Calculations on Lu:HfO2 in the antipolar Pbca phase, 12.5 cation% Lu, with compensating V_O on 3.12% of O sites (zero external stress, random alloy modelled by one Hf28Lu4O62 SQS) with r2SCAN+rVV10 (remark: not checked against measurements) yield a calculated band gap (counting any defect levels) of 4.30 eV.

Calculations on strontium-doped ZnO, hexagonal BN-like polymorph with planarity enforced, 4.17% cation-site doping (zero external stress, random alloy modelled by one Zn46Sr2O48 SQS) with DFT (r2SCAN) (remark: the same calculation in HSE06 missed its lab check) yield a calculated band gap (counting any defect levels) of 1.53 eV.

With HSE06 on r2SCAN+rVV10 geometries, we obtain for wurtzite ZnO co-doped with Li (4.17% of cation sites) and In (4.17% of cation sites) (stress-free, one Zn44Li2In2O48 SQS, most favourable unconstrained ferroelectric reversal path identified in a cell of 48 f.u.) a calculated band gap (at the transition state) of 2.41 eV.

Calculations on ZrO2 + 6.25 at.% La + 6.25 at.% Nb (cation basis), orthorhombic Pbca, antipolar (zero external stress, random alloy modelled by one Zr28La2Nb2O64 SQS) with DFT (r2SCAN) (remark: not checked against measurements) yield a calculated band gap (counting any defect levels) of 3.49 eV.

Calculations on Gd-substituted wurtzite Ga0.75Sc0.25N (8.33% cation-site substitution) (zero external stress, random alloy modelled by one Ga32Sc12Gd4N48 SQS) with HSE06 on r2SCAN+rVV10 geometries (remark: this method missed its lab check; 4f levels left out) yield a calculated band gap (counting any defect levels) of 3.47 eV.

With r2SCAN+rVV10, we obtain for antipolar orthorhombic (Pbca) ZrO2 with Y on 12.5% of the cation sites and compensating vacancies on 3.12% of the O sites, with the dopants filling adjacent cation planes in turn, normal to the polar phase's a axis (Zr28Y4O62 supercell, cell shape and volume relaxed to zero stress) (remark: not checked against measurements) a calculated band gap (counting any defect levels) of 4.15 eV.

Calculations on Ce-substituted Pca2₁ Hf0.5Zr0.5O2, 6.25% of cation sites ((001) thin film under 0% biaxial strain, one quasirandom Hf15Zr15Ce2O64 supercell) with DFT (LDA) (remark: not checked against measurements) yield a calculated band gap (counting any defect levels) of 2.15 eV.

Calculations on non-polar orthorhombic (Pbcn) ZrO2 with Mo on 12.5% of the cation sites and charge-compensating vacancies on 6.25% of the cation sites (zero external stress, random alloy modelled by one Zr26Mo4O64 SQS) with r2SCAN+rVV10 (remark: not checked against measurements) yield a calculated band gap (counting any defect levels) of 2.27 eV.

With DFT (LDA), we obtain for Al–Y co-doped polar o-phase ZrO2 (Pca2_1) with Al on 3.12% and Y on 3.12% of cation sites, compensated by vacancies on 1.56% of O sites (zero external stress, random alloy modelled by one Zr30AlYO63 SQS) (remark: not checked against measurements) a calculated band gap (counting any defect levels) of 3.58 eV.

With DFT (LDA), we obtain for strontium-doped ZnO, hexagonal BN-like polymorph with planarity enforced, 16.7% cation-site doping (zero external stress, random alloy modelled by one Zn40Sr8O48 SQS) (remark: the same calculation in HSE06 missed its lab check) a calculated band gap (counting any defect levels) of 1.29 eV.

Calculations on La–Ge co-doped polar o-phase Hf0.5Zr0.5O2 (Pca2_1) with La on 6.25% and Ge on 3.12% of cation sites, compensated by vacancies on 1.56% of O sites (σ = 0, one Zr15Hf14La2GeO63 SQS supercell, coherent polarization reversal with polar/spacer layer exchange) with HSE06 on r2SCAN+rVV10 geometries (remark: includes an atom's hop to another site) yield a calculated band gap (at the transition state) of 5.26 eV.

With DFT-PBEsol, we obtain for Pca2₁ Hf0.5Zr0.5O2 with 6.25% Gd on cation sites, compensated by vacancies on 1.56% of O sites (epitaxially strained to the (111) plane of the polar phase at +1% biaxial strain, in its own lowest-energy orientation, single Hf15Zr15Gd2O63 SQS) (remark: not checked against measurements; 4f levels left out) a calculated band gap (counting any defect levels) of 3.39 eV.

Calculations on the (100) 180° domain wall in orthorhombic Pca21 ZrO2 (no reversal of the tetragonal pattern, polar layers displaced by half a cell, a strained 0% and b strained -3% in the plane normal to the polar axis) with r2SCAN+rVV10 (remark: not checked against measurements) yield a calculated band gap (of a single domain, on the supercell's k-mesh) of 4.33 eV, a calculated band gap (with the walls, on the supercell's k-mesh) of 4.33 eV, a valence band maximum relative to that of a single domain of 0.04 eV and a conduction band edge energy referenced to the single-domain conduction band edge of 0.04 eV.

With HSE06 on r2SCAN+rVV10 geometries, we obtain for polar orthorhombic (Pca21) Hf0.5Zr0.5O2 with Gd on 12.5% of the cation sites and compensating vacancies on 3.12% of the O sites (stress-free, one quasi-random Hf14Zr14Gd4O62 cell, uniform polarization reversal with oxygen crossing the cation planes, through Pbcm) (remark: 4f levels left out) a calculated band gap (at the transition state) of 4.79 eV.

With HSE06 on r2SCAN+rVV10 geometries, we obtain for polar orthorhombic (Pca21) Hf0.5Zr0.5O2 with Ge on 6.25% of the cation sites ((001) film at +1% biaxial strain, one quasi-random Hf15Zr15Ge2O64 cell, lowest unconstrained path found for polarization reversal in 32 formula units) a calculated band gap (at the transition state) of 5.59 eV.

Calculations on Y-substituted wurtzite AlN (8.33% cation-site substitution) (zero external stress, random alloy modelled by one Al44Y4N48 SQS) with HSE06 on r2SCAN+rVV10 geometries (remark: this method missed its lab check) yield a calculated band gap (counting any defect levels) of 4.96 eV.